First-principles data

With r2SCAN+SOC, we obtain for K2PtAs2 in Cmcm, orthorhombic a formation energy from the elements of -0.61 eV atom⁻¹. With r²SCAN, we obtain for ordered Mg0.6Zn0.4Se0.2Te0.8 in R3m, rhombohedral a formation energy from the elements of -0.87 eV atom⁻¹. With SOGGA11, we obtain for CaHfCu4Al2 in P-6m2 a formation energy from the elements of -0.28 eV atom⁻¹. Calculations on LiBaAs in P4/nmm, tetragonal with r²SCAN yield a formation energy from the elements of -1.19 eV atom⁻¹. Calculations on Li2SOH2 in Pmn2_1, orthorhombic with N12 yield a formation energy from the elements of -1.07 eV atom⁻¹. Calculations on ordered InAs0.5Sb0.5 in I-42d, tetragonal with r²SCAN yield a formation energy from the elements of -0.31 eV atom⁻¹. Calculations on CuAgZnSiSTe3 in P1, triclinic with PBEsol yield a formation energy from the elements of -0.20 eV atom⁻¹. Calculations on Na2LiVS2Se2 in P2, monoclinic with PBEsol yield a formation energy from the elements of -0.94 eV atom⁻¹. With HSE06+D3(BJ), we obtain for Sn3S4Se2 in P3m1 (remark: doubtful: it includes the strain energy of another functional's geometry) a formation energy from the elements of -0.53 eV atom⁻¹. Calculations on Mo4ZnSiC2 in P-6m2 with PET-MAD-S 1.6 (machine-learned potential) yield a formation energy from the elements of -0.07 eV atom⁻¹. Calculations on ordered In0.25Ga0.75As0.5Sb0.5 in Amm2, orthorhombic with PET-MAD-S 1.6 (machine-learned potential) yield a formation energy from the elements of -0.29 eV atom⁻¹. Calculations on LuSi2NbO8 in I-4 with r²SCAN yield a formation energy from the elements of -3.11 eV atom⁻¹. Calculations on WNi3 in I4/mmm, tetragonal with optPBE-vdW yield a formation energy from the elements of -0.08 eV atom⁻¹. Calculations on W2MoAl in P4_2/mmc, tetragonal with SCAN (remark: doubtful: it includes the strain energy of another functional's geometry) yield a formation energy from the elements of -0.13 eV atom⁻¹. Calculations on ordered Ba2ZnAs0.5P1.5 in Cm, monoclinic with PBEsol yield a formation energy from the elements of -0.95 eV atom⁻¹. With MACE-MPA-0 (machine-learned potential), we obtain for LaYGaSi in Amm2 a formation energy from the elements of -0.72 eV atom⁻¹. With PET-MAD-S 1.6 (machine-learned potential), we obtain for ordered Ga0.5In0.5Se in R3m, rhombohedral a formation energy from the elements of -0.45 eV atom⁻¹. Calculations on Zr3TiN4O2 in Amm2 with MACE-MPA-0 (machine-learned potential) yield a formation energy from the elements of -2.05 eV atom⁻¹. Calculations on Ca2Cu2NAs in P-6m2, hexagonal with r2SCAN+D3(BJ) yield a formation energy from the elements of -0.50 eV atom⁻¹. Calculations on Zr3SSe5 in P3m1 with r2SCAN+rVV10 yield a formation energy from the elements of -1.62 eV atom⁻¹. Calculations on RhPdZnGe in P4mm, tetragonal with PBEsol yield a formation energy from the elements of -0.45 eV atom⁻¹. Calculations on Ta2Al3 in Fdd2 with SOGGA (remark: doubtful: it includes the strain energy of another functional's geometry) yield a formation energy from the elements of -0.19 eV atom⁻¹. Experimentally, Ta2Al3 (phase not stated) has a formation enthalpy of -94.6 kJ/mol, or -0.196 eV/atom (298 K, Knudsen effusion mass spectrometry). Calculations on Al2Y in I4/mmm with SCAN+rVV10 yield a formation energy from the elements of -0.28 eV atom⁻¹. When Al2Y (Fd-3m) is measured, the formation enthalpy is -151 kJ/mol (298 K). Calculations on TaPt3 in Pm-3m, cubic with rev-vdW-DF2 yield a formation energy from the elements of -0.54 eV atom⁻¹. With MACE-MPA-0 (machine-learned potential), we obtain for Ba2SrMgS4 in P2/m a formation energy from the elements of -1.82 eV atom⁻¹. Calculations on SnCd3SSe3 in R3m, rhombohedral with PBEsol yield a formation energy from the elements of -0.49 eV atom⁻¹. With MACE-MPA-0 (machine-learned potential), we obtain for TiNbWAg in Pmmm, orthorhombic a formation energy from the elements of 0.17 eV atom⁻¹. With r²SCAN, we obtain for NiPbF6 in R-3 a formation energy from the elements of -2.16 eV atom⁻¹. With revTPSS, we obtain for NiIn2SnBi in P3m1, trigonal (remark: doubtful: it includes the strain energy of another functional's geometry) a formation energy from the elements of 0.04 eV atom⁻¹. Calculations on Ba2SrSc4O9 in R-3m, rhombohedral with r²SCAN yield a formation energy from the elements of -3.51 eV atom⁻¹. With r²SCAN, we obtain for RaMgBiH in P3m1, trigonal a formation energy from the elements of -0.75 eV atom⁻¹. Calculations on MgLaY in I4mm, tetragonal with r2SCAN+rVV10 (remark: doubtful: it includes the strain energy of another functional's geometry) yield a formation energy from the elements of -0.05 eV atom⁻¹.